DFT results

C₁₃H₉NO₃ [P1̄, no. 2] by r2SCAN+rVV10 → effective mass of electrons 24.00 m₀
GdYSe₂F₂ [P4mm, no. 99] by r²SCAN → effective mass of electrons 0.45 m₀
CuAsF₅ [C2/c, no. 15] by r2SCAN+rVV10 → effective mass of electrons 20.00 m₀
V₄O₅F₇ [P1, no. 1] by r2SCAN+U → effective mass of electrons 3.20 m₀
K₂BaS₁₂O₁₂ [P2/c, no. 13] by r²SCAN → effective mass of electrons 12.00 m₀
LiCuF₅ [C2/c, no. 15] by r²SCAN → effective mass of electrons 1.60 m₀
AgC₁₂N₂H₈Cl [C2, no. 5] by r2SCAN+rVV10 → effective mass of electrons 3.50 m₀
RaCuCmO2(BO3) [P4bm] by r²SCAN → effective mass of electrons 1.00 m₀
Tl₂AgF₇ [Cmmm, no. 65] by r²SCAN → effective mass of electrons 0.39 m₀
LiAcNI [R3m, no. 160] by r2SCAN+rVV10 → effective mass of electrons 0.31 m₀
rubidium pentahydrogen bis(phosphate) (RbH₅P₂O₈) [C2/c, no. 15] by r²SCAN → effective mass of electrons 0.52 m₀
CuGaMo₂O₈ [C2/c, no. 15] by r²SCAN → effective mass of electrons 1.60 m₀
EuGeBr₄ [C2, no. 5] by r2SCAN+rVV10 → effective mass of electrons 0.70 m₀
Nd₂(C₃H₂O₆)₃·6H₂O [R32, no. 155] by r2SCAN+rVV10 → effective mass of electrons 49.00 m₀
Rb2PbNiCl6 [Fm-3m] by r2SCAN+U+rVV10 → effective mass of electrons 4.20 m₀
MnVO3 [Cmcm] by r2SCAN+U → effective mass of electrons 2.40 m₀